LiNiSSe(11-20) surface (P3m1), 5.2 Å slab | PBEsol | calculated energy gap: 0.00 eV
Cl3RbSr (Cmcm) | PBE | crystal density: 2.777 g/cc | mean distance to the closest neighbouring atom: 2.981 Å | lattice constant a: 4.335 Å | b lattice parameter: 14.42 Å | unit-cell edge length c: 10.70 Å | mean interatomic distance between rubidium and its 8 nearest neighbouring atoms: 3.486 Å
GaSbTi (Fdd2) | PET-OMat-S (machine-learned potential) | average volume per atom: 18.8 Å3/atom
SrH2 (Fm-3m), (111) surface, 16.9 Å film | PET-OMAD-S (machine-learned potential) | surface formation energy: 0.37 J/m²
lutetium scandium oxide(11-20) surface (P3m1), 6.9 Å slab | LDA | calculated energy gap: 2.98 eV
IrRu(110) surface (P4/mmm), 9.5 Å slab | LDA (remark: doubtful: it includes the strain energy of another functional's geometry) | surface formation energy: 3.72 J/m²
GaInTe2 (R-3m) | r2SCAN | mean density of states in a window of roughly ±0.4 eV centred on E_F: 0.408 states/eV per atom
ClCsIRb(11-20) surface (R3m), 10.2 Å slab | PBE | VBM depth below vacuum: 5.15 eV